compound & case & method & remark & ΔE vs. 0.75 SrTiO$_3$ (perovskite) + 0.25 BaTiO$_3$ (perovskite) [meV per formula unit] \\
\hline
coherent, periodic (001) multilayer of perovskite-phase SrTiO$_3$ and BaTiO$_3$ & alternating 3 and 1 cation planes, zero stress & PBEsol & not checked against measurements & 11.2 \\